DFT results

Within AM05+U, MgZn5O6 (P-3m1) (at 6 GPa) is found to have a mean atomic volume of 8.9 A^3/atom.
Ge$_{3}$Se$_{2}$Te (C2/c) was studied in TASK (remark: doubtful: the gap is so narrow that the bands may be inverted), where its average electron effective mass equals 0.04 m_e.
Within PBEsol, NaO (C2/m) is found to have a calculated electronic band gap of 2.07 eV.
Cd$_{2}$AlPN$_{4}$ (Pmn2$_{1}$) was studied in PET-OMat-S (machine-learned potential), where its enthalpy of formation equals -0.44 eV per atom.